DFT results

a-As₃₀Te₄₉Se₂₁; r2SCAN with HSE06's shift (remark: a learned potential made the glass); refractive index (1550 nm) 4.048
a-Si₃₇As₂₈Sb₅Se₃₀; r2SCAN with HSE06's shift (remark: a learned potential made the glass); refractive index (1550 nm) 3.002
a-Ge₁₇As₁₄Se₆₉; r2SCAN with HSE06's shift (remark: a learned potential made the glass); refractive index (1550 nm) 2.534
a-As₁₄Te₇₄Se₁₂; r2SCAN with HSE06's shift (remark: a learned potential made the glass); refractive index (1550 nm) 4.548